Simulation summary

DFT-r2SCAN gives H_i in a-In-Sn-Zn-O (In:Sn:Zn = 1:1:1) (150-atom sample no. 6) (remark: a learned potential made the glass; not checked against measurements; the RPA puts such levels lower in energy; the trap may ionise in a larger cell) an E_C − ε(+1/-1) with each charge state at its lowest-energy site of -0.91 eV.

HISS gives self-trapped holes (a peroxide at charge +2) in amorphous In-Ga-Zn oxide (In:Ga:Zn = 2:3:1) (on atoms within a few Å of an O site at the top of the valence band, originally bonded to Ga at 1.86 Å, Zn at 1.88 Å, In at 2.06 Å) (remark: a learned potential made the glass; not checked against measurements, and a related check on crystals missed; one site in one model) a (+2/0) defect level below the bottom of the conduction band of 2.12 eV and a (+2/0) defect level above the top of the valence band of 1.45 eV.

DFT-r2SCAN gives one F atom replacing one O atom in a-InGaZnO4 at a reduced density of 5.24 g/cm³ (at an O site originally bonded to Ga at 1.86 Å, Ga at 1.90 Å, Zn at 2.03 Å, Zn at 2.27 Å) (remark: a learned potential made the glass; not checked against measurements; one site in one model; one of its charges may have a lower form; the ion has left its site, so it's more like an interstitial near a neutral vacancy; includes a lasting rearrangement of the glass) a (+1/-1) defect level below the bottom of the conduction band of -0.55 eV.

HSE06 (relaxed in HSE06) gives H_i in a-In-Hf-Zn-O (In:Hf:Zn = 3:1:2) (145-atom sample no. 2) (remark: a learned potential made the glass; not checked against measurements; the RPA puts such levels lower in energy) a conduction band minimum minus the (+1/-1) transition level from the lowest formation energy over sites in each charge state (only the hydride included for -1) of -0.67 eV and an E_C − ε(+1/-1) with each charge state at its lowest-energy site of -0.58 eV.

HISS gives O_i in a-In-Ga-Zn-O (In:Ga:Zn = 2:1:2) (at a site where it rests at charge 0 as a peroxide ion, with O bonded to Zn at 2.00 Å, In at 2.14 Å, and O bonded to Zn at 1.93 Å, In at 2.27 Å) (remark: a learned potential made the glass; not checked against measurements, and a related check on crystals missed; a single hole may be bound too weakly; one site in one model; includes a lasting rearrangement of the glass) a (-1/-2) defect level below the bottom of the conduction band of 1.06 eV and a (-1/-2) defect level above the top of the valence band of 2.17 eV.

HSE06 (relaxed in HSE06) gives an O vacancy holding one H in amorphous In-Si oxide (In:Si = 5:1) (mean over sites) (remark: a learned potential made the glass; not checked against measurements; the RPA puts such levels lower in energy; some of its traps are shallow in r2SCAN, and may ionise in a larger cell; leaves out sites that trap nothing; at some sites another trap is over 1 eV lower) a (+1/-1) defect level below the bottom of the conduction band of -0.92 eV and a trap depth below E_C of the (+1/-1) level, after any downhill migration hop in each charge state of -1.10 eV.

DFT-r2SCAN gives N_O in amorphous Ga-Zn oxide (Ga:Zn = 1:1) (at an O site originally bonded to Ga at 1.85 Å, Ga at 1.89 Å, Zn at 2.12 Å, Zn at 2.25 Å) (remark: a learned potential made the glass; not checked against measurements, and a related check on crystals missed; the RPA puts such levels lower in energy; one site in one model) a (+1/-1) defect level below the bottom of the conduction band of 1.27 eV.

DFT-r2SCAN gives hydrogen interstitial defect in a-In-Ti-O, In/Ti = 5/1 (155-atom sample no. 3) (remark: a learned potential made the glass; not checked against measurements; the RPA puts such levels lower in energy) a conduction band minimum minus the (+1/-1) transition level from the lowest formation energy over sites in each charge state (only the hydride included for -1) of -0.95 eV and an E_C − ε(+1/-1) with each charge state at its lowest-energy site of -0.60 eV.

DFT-HSE06 predicts that an O vacancy in amorphous In-Ga-Sn oxide (In:Ga:Sn = 4:1:1) (mean over 3 sites with 3 In + 1 Ga around the O site) (remark: a learned potential made the glass; not checked against measurements; the RPA puts such levels lower in energy; leaves out sites that trap nothing; some of its traps are shallow in r2SCAN, and may ionise in a larger cell) has a (+2/0) defect level below the bottom of the conduction band of -0.66 eV, a trap depth below E_C of the (+2/0) level, after any downhill migration hop in each charge state of -1.01 eV and a thermodynamic +2/0 transition level measured down from the CBM, both charges on a single site of -0.35 eV.

DFT-r2SCAN gives Cl on O's site in amorphous In-Zn oxide (In:Zn = 1:1) (at an O site originally bonded to In at 2.08 Å, In at 2.12 Å, In at 2.15 Å) (remark: a learned potential made the glass; not checked against measurements; one site in one model; one of its charges may have a lower form; may include the glass's own relaxation; includes a lasting rearrangement of the glass; in a larger cell the conduction band may take its electrons) a (+1/-1) defect level below the bottom of the conduction band of -0.91 eV.

DD-RSH-CAM gives interstitial magnesium (Mg_i) in ordered Ga0.125Al0.875N (Cm, #8) (an ordered alloy) (remark: a lower state may be missing; the carriers may be the host's own; this method missed its lab check) a (+2/0) defect level below the bottom of the conduction band of 1.12 eV.

DD-PBE0 predicts that F_O in amorphous In-Ga oxide (In:Ga = 1:5) (at an O site originally bonded to Ga at 1.85 Å, Ga at 1.85 Å, Ga at 1.89 Å) (remark: a learned potential made the glass; not checked against measurements; one site in one model; one of its charges may have a lower form; the ion has left its site, so it's more like an interstitial near a neutral vacancy; includes a lasting rearrangement of the glass) has a (+1/-1) defect level below the bottom of the conduction band of 0.07 eV.

DD-PBE0 predicts that oxygen vacancy in amorphous In–Zn–O (In:Zn = 2:1) (mean over sites) (remark: a learned potential made the glass; not checked against measurements; some of its traps are shallow in r2SCAN, and may ionise in a larger cell; leaves out sites that trap nothing; at some sites another trap is over 1 eV lower) has a trap depth below E_C of the (+2/0) level, after any downhill migration hop in each charge state of -0.42 eV.